First-principles data

## Li2MgPb (space group P63/mmc, No. 194), +2.4% biaxial strain in the (10-10) plane
PBEsol results
lattice constant c: 8.850 Å
density: 4.434 g/cm³
mean distance to the nearest neighbour: 2.870 Å
shortest distance from Pb to its first shell of neighbours: 2.811 Å
longest distance from Pb to its first shell of neighbours: 3.241 Å
strain normal to the (10-10) plane: -0.841 %

## Ga2AlAsSb2 (space group P3m1, No. 156), +1% biaxial strain in the (0001) plane
LDA results
energy relative to the unstrained cell: 2.120 meV/atom
mean in-plane stress, positive in tension: 1.276 GPa